First-principles data

Within r2SCAN on r2SCAN+rVV10 geometries, a C atom (bonded to H, 2 C and Co; one of 5 alike) of intact adsorbed CoCp(CO)2 on 0.25 ML O(fcc)/Ir(111)-(2×2) (adsorbate coverage of 0.98 per nm²) (remark: partly dissociated, with a bond stretched by over 18%; at best metastable, as a reacted form is lower; a bond of the surface opens) is found to have an atoms-in-molecules (AIM) charge on C in the ground state of -0.17 e, a final-state partial charge on C from Bader analysis, including the charge of the core hole of -1.25 e, a Bader electrons gained by the adsorbate upon core-hole creation (overestimates the charge transfer) of 0.79 and an initial-state C 1s CLS range over like atoms (max − min) of 0.29 eV.
Within vdW-DF2, adsorbed MoF6 on bare Mo(110) (0.89 intact molecules per nm²) (remark: the same calculation in r2SCAN+rVV10 missed its lab check; at best metastable, as a reacted form is lower in r2SCAN+rVV10) is found to have an electronic adsorption energy ΔE_ads, exothermic negative of -2.96 eV.
a near-interface V_As at the cation-terminated In0.5Ga0.5As(001)/Al2O3 interface (in In0.5Ga0.5As, 1.9 Å from Al2O3/In0.5Ga0.5As interface 2, lower cation-terminated In0.5Ga0.5As(001) face, site coordinated by 2 Ga and 2 In) was studied in DFT (r2SCAN) (remark: one site in one model; one charge is only metastable; the defect moves or rebonds away from this site; includes a wider rearrangement of the stack; the same calculation in HSE06 missed its lab check), where its (-1/-3) charge transition level above the VBM of In0.5Ga0.5As equals 0.94 eV and its (-2/-3) charge transition level above the VBM of In0.5Ga0.5As equals 0.52 eV.
SiN(CH3)2 on Si-terminated CoSi2(111) was studied in RPBE//rev-vdW-DF2 (remark: the same calculation in rev-vdW-DF2 missed its lab check), where its ΔE_form (ref. CH4(g), NH3(g), SiH4(g), H2(g)) equals 1.55 eV.
Rh on Ga's site in β-Ga2O3 (C2/m) (on the 4i site with 6 O neighbours at a mean 2.00 Å) was studied in hybrid DFT (HSE06) (remark: less sure for a partly filled d or f shell; the host's gap may be too narrow), where its donor level (+1/0) above Ev equals 1.53 eV and its donor level (+1/0) below Ec equals 2.69 eV.
Within r2SCAN+rVV10 with HSE06 band edges, interstitial B in cristobalite-like GeSe2 (I-42d) (in the growth that favours it most, with chemical potentials relative to the elements of -0.11 eV for B) (remark: a lower state may be missing; the guest may have taken a host atom's site; not checked against measurements) is found to have an E_f(q = +2, EF = E_VBM) of 0.46 eV and an E_f(q = +1, EF = E_VBM) of 0.94 eV.
the gas-phase dissociative ionization e⁻ + MoPhF5 → MoPhF4 + F⁺ + 2 e⁻ was studied in ωB97M-V//ωB97X-D3(BJ) (remark: not checked against measurements), where its thermochemical onset at 0 K equals 20.32 eV.
A Ga atom (neighbours O at 1.84, 1.91 and 1.96 Å; H at 1.56 Å; nearest metal Zn at 3.02 Å; 1.56 Å from the defect) at interstitial H (charge -1; as H on metal; nearest metals Ga at 1.6 Å, Zn at 2.5 Å, Zn at 2.8 Å, Ga at 3.1 Å and Ga at 3.2 Å) in InGaZnO4 (amorphous, quench rate = 270 K/ps) was studied in LAK on r2SCAN geometries (remark: such values missed their lab check; a learned potential made the glass; usually not the lowest form at this charge), where its ⁷¹Ga QCC (C_Q) equals -29.4 MHz and its quadrupolar asymmetry parameter ηQ equals 0.18.
one Ag atom on a free-standing octahedral (1T) TiS2 monolayer missing one S atom from the upper face and a nearest S atom from the lower face (at the site where it adsorbs) was studied in r2SCAN+rVV10, where its Bader partial charge of silver equals -0.19 e, its Ag magnetic moment (Hirshfeld) equals 0.00 μB, its net magnetic moment (spin) equals 3 μB and its closest Ag–Ti distance equals 2.75 Å.
the first intermediate (IM1) of the aqueous GeCl(OH)2-OGeH3 + HF reaction (Ge–O cleavage, GeO2 cluster model) (3 further explicit waters, etchant at 1 mol/L, associative path; at this point: adduct) was studied in ωB97M-V/SMD//B3LYP-D4, where its Wiberg bond index (WBI) for the Ge-O bond to the departing group equals 0.71, its IAO net charge q(Ge) of the central atom equals 1.65 e, its charge of the departing O atom in the intrinsic atomic orbital basis equals -0.90 e and its Wiberg bond index (WBI) for the new Ge-F bond equals 0.48.
Within r2SCAN ΔSCF, a nitrogen-for-oxygen substitution paired with an interstitial hydrogen atom in monoclinic ZrO2 (charge 0, on the O site with 3 Zr at 2.05 to 2.16 Å, atom: N with 1 H at 1.03 Å, 3 Zr at 2.13 to 2.22 Å and 3 O at 2.60 to 2.76 Å, part of the defect) (remark: such values missed their lab check) is found to have a N 1s BE shift referenced to the nitrogen-on-oxygen defect with charge -1 of 1.00 eV, an initial-state contribution to the N 1s core-level shift relative to substitutional N on the O site in charge state -1 of 0.43 eV and a final-state component of the N 1s CLS (vs. N_O with q = -1) of 0.57 eV.
The reaction Si-N + H2O → Si-OH + H-N of one molecule with one Si-N bond in amorphous silicon nitride with 20 at.% incorporated H (SiN:H, simulated as Si44N62H26) (at one 1.79 Å bond picked for a low transition state and for a low product, with the attacked Si bonded to 1 H and 3 N, and the leaving N to 1 H and 2 Si at angles of 109° and 136° to the bond) was studied in r2SCAN+rVV10 (remark: barely checked against measurements; the glass is a bond-switching model; probably about 0.2 eV too low, to judge by coupled cluster on molecules), where its ETS − E(lowest state of the molecule beside the bond) equals 0.65 eV.